First-principles data

Formula & Space group & Case & Method & Remark & Defect formation enthalpy ΔHf [eV] \\
\hline
Ta2WAl & P4/mmm & Ta_Al^{0}, 32-atom cell, μi = μi(pure element) & PET-MAD-S 1.6 (machine-learned potential) & - & 0.21 \\
Ag7Cu2 & C2/m & neutral B interstitial, 36-atom cell, Cu-rich & r2SCAN & - & 1.55 \\
silicon dioxide & P1 & Va_Si^{0} (site 3 of 3), supercell of 48 atoms, under oxygen-rich conditions & HSE06 & doubtful: two programs disagree under PBEsol & 3.81 \\
ordered Mg0.5Hg0.5Se & I-42d & Hg_Mg^{0}, 32-atom cell, μi = μi(pure element) & LDA & doubtful: it includes the strain energy of another functional's geometry & 2.05 \\
Ti2MnFeRh2Al2 & P-4m2 & Mn_Ti^{0}, 32-atom cell, μi = μi(pure element) & HSE06 & doubtful: it includes the strain energy of another functional's geometry & 0.93 \\
ordered In0.25Ga0.75Se0.875S0.125 & P3m1 & Ga_In^{0} (site 1 of 2), 48-atom cell, μi = μi(pure element) & mBEEF & doubtful: it includes the strain energy of another functional's geometry & -0.34 \\
ordered Ga0.875Al0.125As0.125Sb0.875 & R3m & Al_Ga^{0} (site 2 of 7), 48-atom cell, μi = μi(pure element) & HSE06 & doubtful: it includes the strain energy of another functional's geometry & -0.06 \\
MgZn2Te3 & Cmc21 & Va_Mg^{0}, 24-atom cell, μi = μi(pure element) & PBEsol & doubtful: it relaxed to a cell whose proportions differ from the given one's by over 8% & 3.30 \\
ordered Sc0.75Ga0.25N & C2/m & Va_N^{0} (next to 2 Ga and 4 Sc), 32-atom cell, μi = μi(pure element) & LDA & doubtful: it includes the strain energy of another functional's geometry & 3.28 \\
Rb5H3Cl2 & C2/m & Va_H^{0} (6-fold site), 30-atom cell, μi = μi(pure element) & r2SCAN & - & 0.96 \\
ordered Hf0.375Zr0.5Ti0.125N & Cm & Hf_Zr^{0} (site 1 of 4), 48-atom cell, μi = μi(pure element) & r2SCAN & - & 0.08 \\
Y2PtAl6Ge4 & R-3m & Pt_Ge^{0} (7-fold site), 52-atom cell, μi = μi(pure element) & HSE06 & doubtful: it includes the strain energy of another functional's geometry & -1.21 \\
LaZnPS & R-3m & Va_P^{0}, 32-atom cell, μi = μi(pure element) & PET-OMat-S (machine-learned potential) & - & 2.28 \\
Mg3Y3Cu2Ga & P31m & Ga_Y^{0}, 27-atom cell, μi = μi(pure element) & LDA & doubtful: it includes the strain energy of another functional's geometry & 1.21 \\
Ba3In2WO9 & P-3m1 & Va_Ba^{0} (site 1 of 2), 45-atom cell, μi = μi(pure element) & HSE06 & doubtful: it includes the strain energy of another functional's geometry & 9.49 \\
PtCuAl6 & Pmmm & Va_Al^{0} (site 2 of 3), 32-atom cell, μi = μi(pure element) & r2SCAN & - & 1.16 \\
NbCuIn2 & P4/mmm & Cu_In^{0}, 32-atom cell, μi = μi(pure element) & r2SCAN & doubtful & 0.29 \\
TaIrCoAl & P4mm & Va_Al^{0}, 32-atom cell, μi = μi(pure element) & vdW-DF-cx & doubtful: it includes the strain energy of another functional's geometry & 3.80 \\
Ba2Au2Al6Si3 & I4mm & Va_Si^{0} (site 2 of 3), 26-atom cell, μi = μi(pure element) & vdW-DF2 & doubtful: it includes the strain energy of another functional's geometry & 0.06 \\
Ti3Cr3CN5 & P3m1 & neutral Cr vacancy (site 3 of 3), 48-atom cell, from the pure elements & HSE06 & not the ground state; doubtful: it includes the strain energy of another functional's geometry & 3.64 \\
AuCu7Sn8 & P-3m1 & Va_Cu^{0} (site 2 of 4), 48-atom cell, μi = μi(pure element) & PBEsol & - & 0.50 \\
ordered Cd0.25Zn0.75S0.625Se0.375 & P3m1 & Va_S^{0} (site 3 of 5), 48-atom cell, μi = μi(pure element) & r2SCAN+SOC & doubtful: it includes the strain energy of another functional's geometry & 4.33 \\
Li2HOCl & P4mm & Va_Cl^{0}, 40-atom cell, μi = μi(pure element) & rVV10 & - & 4.91 \\
Ga7AlN6P2 & Pm & neutral Al-on-Ga antisite (site 5 of 5), 32-atom cell, from the pure elements & r2SCAN & - & -1.45 \\
La3LuO6 & R-3 & La_Lu^{0} (site 1 of 2), 40-atom cell, μi = μi(pure element) & SevenNet-l3i5 (machine-learned potential) & - & 0.67 \\
Cu3SbTe4 & I-42m & Va_Cu^{0} (site 1 of 2), 40-atom cell, μi = μi(pure element) & r2SCAN+SOC & doubtful: it includes the strain energy of another functional's geometry & 0.31 \\
PdPtSb2 & P-3m1 & Pd_Sb^{0}, 36-atom cell, μi = μi(pure element) & PBEsol & doubtful & 0.99 \\
ZrNbCGe & P-3m1 & Ge_Nb^{0}, 32-atom cell, μi = μi(pure element) & r2SCAN & - & 4.68 \\
ordered Hf0.5Zr0.5SnS4 & C2/m & Va_S^{0} (next to 1 Hf, 1 Sn and 1 Zr), 24-atom cell, μi = μi(pure element) & HSE06 & doubtful: it includes the strain energy of another functional's geometry & 1.84 \\
ZrMnPt2 & P4/mmm & neutral C interstitial, 32-atom cell, from the pure elements & MACE-MPA-0 (machine-learned potential) & - & 1.23 \\
Ti5Co & P63/mmc & Va_Co^{0}, supercell of 36 atoms, under titanium-rich conditions & MACE-MPA-0 (machine-learned potential) & doubtful & 0.87 \\
YSc2InN4 & C2/m & Va_N^{0} (next to 1 In, 3 Sc and 2 Y), 32-atom cell, μi = μi(pure element) & HSE06 & doubtful: it includes the strain energy of another functional's geometry & 3.15 \\